Calculated properties

We ran DFT-r2SCAN on Al2SnS4 (Cccm) and found that its formation energy from the elements is -1.0 eV per atom. We ran r²SCAN+U on LaCu3Rh4O12 (Im-3) and found that its real dielectric function ε_1(633 nm) is 14 and its ε_2 at 633 nm is 7.1. We ran DFT-HSE06 on Sr5As3F (I4/mcm) and found that its calculated direct gap E_g^dir is 1.45 eV and its calculated fundamental gap including spin–orbit effects is 1.38 eV. We ran DFT-r2SCAN on CdHCl (P2_1/c) and found that its electron DOS effective mass is 0.35 m_e, its effective density of states for electrons at T = 300 K is 5.3e+18 per cm³, its E_CB2 − E_CB1 is 0.95 eV, its effective mass (holes) is 1.0 m_e, its valence-band density-of-states effective mass is 1.7 m_e and its effective DOS N_v (T = 300 K) is 5.8e+19 per cm³. When Ba2PuO3 (Cmc2_1) is calculated with r²SCAN shifted to the HSE06 gap, the n_a(589 nm) is 2.49, the n_b(589 nm) is 2.39 and the real part of the refractive index for E ∥ c at 589 nm is 2.15. We ran DFT-r2SCAN on Mn2CrAl (P4/mmm) and found that its density of states at the Fermi level is 0.72 per eV per atom. We ran DFT-HSE06 on YPt3Sb (I4mm) and found that its calculated fundamental gap including spin–orbit effects is 0.00 eV. We ran DFT-HSE06 on InGeSbO6 (P4_2nm) and found that its calculated bandgap energy is 2.6 eV. We ran DFT-r2SCAN on ScRh2PtB (P4/mmm) and found that its imaginary dielectric function ε_2 (interband only) at 0.5 eV is 13, its imaginary dielectric function ε_2 (interband only) at 0.75 eV is 16, its imaginary dielectric function ε_2 (interband only) at 1 eV is 21, its imaginary dielectric function ε_2 (interband only) at 1.25 eV is 33, its imaginary dielectric function ε_2 (interband only) at 1.5 eV is 34 and its imaginary dielectric function ε_2 (interband only) at 2 eV is 27. When YRh4Al3 (R-3m) is calculated with DFT-r2SCAN, the NN Rh–Al separation is 2.49 Å and the NN Y–Rh separation is 2.77 Å. When CsYPuI6 (P312) is calculated with r²SCAN+rVV10, the energy above the ground-state hull is 59 meV per atom, the crystal binding energy relative to isolated atoms is 3.50 eV per atom, the density ρ is 4.54 g/cm³ and the formation energy with SOC is -1.496 eV per atom. When Hf4InAlC2 (P-3m1) is calculated with DFT-r2SCAN, the bulk modulus is 141 GPa. We ran r²SCAN+rVV10 on Rb4OTe (Cmcm) and found that its CBM effective mass is 0.32 m_e. We ran DFT-r2SCAN on MgHf3Co8 (P3m1) and found that its DOS(E_F) (with SOC) is 1.02 per eV per atom and its cohesion energy calculated with SO coupling is 4.95 eV per atom. When In2BiAs (I-42d) is calculated with r²SCAN+rVV10, the bulk modulus is 48 GPa. When TlGeCl3 (P2_1/m) is calculated with r²SCAN+rVV10, the volume per atom is 28 Å³/atom. We ran DFT-r2SCAN on CsLiBaP2O7 (P2_1/c) and found that its electron DOS effective mass is 0.51 m_e, its effective density of states for electrons at T = 300 K is 9.2e+18 per cm³, its E_CB2 − E_CB1 is 0.88 eV, its effective mass (holes) is 10 m_e, its valence-band density-of-states effective mass is 10 m_e and its effective DOS N_v (T = 300 K) is 8.5e+20 per cm³. When C6H4N2O10Zn (C2/c) is calculated with r²SCAN+rVV10, the m* of holes at 6° from the c-axis is 4.9 m_e, the m_h* along b is 7.1 m_e and the hole effective mass at 6 degrees from the direction perpendicular to the bc plane is 17 m_e. When Cu3(SeO3)2Cl2 (P-1) is calculated with r²SCAN+U, the calculated direct gap E_g^dir is 1.69 eV. We ran r²SCAN+rVV10 on NaCaTaS4 (P2_1/m) and found that its energy above the ground-state hull is 47 meV per atom, its crystal binding energy relative to isolated atoms is 4.96 eV per atom, its density ρ is 3.61 g/cm³ and its formation energy with SOC is -1.533 eV per atom. We ran DFT-r2SCAN on MgPd3Sb (P2/m) and found that its real dielectric function ε_1(633 nm) is -5.4 and its ε_2 at 633 nm is 18. We ran DFT-r2SCAN on Rh2AuIn4 (R-3m) and found that its Rh 4d orbital occupancy per atom is 8.5, its centre of gravity of the occupied Rh 4d states with respect to the Fermi energy is -2.09 eV, its Au 5d orbital occupancy per atom is 9.6, its centre of gravity of the occupied Au 5d states with respect to the Fermi energy is -4.69 eV, its In 5s orbital occupancy per atom is 1.2 and its centre of gravity of the occupied In 5s states with respect to the Fermi energy is -5.60 eV. When K6AuCl5 (C2/m) is calculated with r²SCAN+rVV10, the electron DOS effective mass is 2.3 m_e, the effective density of states for electrons at T = 300 K is 8.6e+19 per cm³, the E_CB2 − E_CB1 is 0.23 eV, the effective mass (holes) is 13 m_e, the valence-band density-of-states effective mass is 16 m_e and the effective DOS N_v (T = 300 K) is 1.6e+21 per cm³. When GaSnBiTe (R3m) is calculated with r²SCAN+rVV10, the Ga-4s N(E_F) per eV per Ga atom is 0.022, the Ga-4p N(E_F) per eV per Ga atom is 0.006, the Sn-5s N(E_F) per eV per Sn atom is 0.011, the Sn-5p N(E_F) per eV per Sn atom is 0.026, the Bi-6s N(E_F) per eV per Bi atom is 0.002 and the Bi-6p N(E_F) per eV per Bi atom is 0.051. When SrPtF6 (R-3m) is calculated with DFT-r2SCAN, the volume per atom is 13 Å³/atom. We ran DFT-r2SCAN on Gd3Os (Pnma) and found that its NN Gd–Os separation is 2.76 Å. We ran r²SCAN+rVV10 on C12H8Br2N4Ni (Pnnm) and found that its hole effective mass along c is 0.42 m_e. When Sr2CoN (P4/mmm) is calculated with r²SCAN+rVV10, the real dielectric function ε_1(633 nm) is 4.9 and the ε_2 at 633 nm is 11. We ran DFT-r2SCAN on Sc4ZnS2 (Cmcm) and found that its imaginary dielectric function ε_2 (interband only) at 0.5 eV is 37, its imaginary dielectric function ε_2 (interband only) at 0.75 eV is 37, its imaginary dielectric function ε_2 (interband only) at 1 eV is 24, its imaginary dielectric function ε_2 (interband only) at 1.25 eV is 19, its imaginary dielectric function ε_2 (interband only) at 1.5 eV is 18 and its imaginary dielectric function ε_2 (interband only) at 2 eV is 13. When Ba3CdTi2O8 (P-3m1) is calculated with DFT-HSE06, the calculated bandgap energy is 5.5 eV. We ran DFT-r2SCAN on YPtCuSi2 (I-4m2) and found that its modulus of rigidity (G) is 69.0 GPa, its E is 179 GPa, its Poisson ratio is 0.30, its density ρ is 8.20 g/cm³, its B is 144 GPa and its universal anisotropy index A^U is 0.24. When Ca3Ag4Al2 (C2/m) is calculated with DFT-r2SCAN, the bulk modulus is 52 GPa.